First-principles data

When an O atom (bonded to 1 Ga and 2 Zn; 1.88 Å from the defect) at an O vacancy holding two H (charge +2; as one H on metal and a hydroxyl; the missing O was bonded to 4 In; nearest metals In at 2.3 Å, In at 2.3 Å, In at 2.3 Å, In at 2.6 Å and Ga at 3.6 Å) in low-density a-InGaZnO4 (ρ = 5.53 g/cm³) is calculated with r2SCAN (remark: such values missed their lab check; a learned potential made the glass; the sign means little, as η is near 1), the ¹⁷O quadrupole coupling constant (C_Q) is -2.97 MHz and the η (EFG) is 0.94.
We ran PBEsol on randomly placed Si vacancies in TiSi2 [Cmcm] (12.1 per 100 lattice sites, or 18% of the Si sites) and found that its atomic RMSD from ideal lattice sites is 0.19 Å and its largest principal strain against the perfect crystal at equal volume (in any cell, uncertain by up to 2 points) is 1.4 %.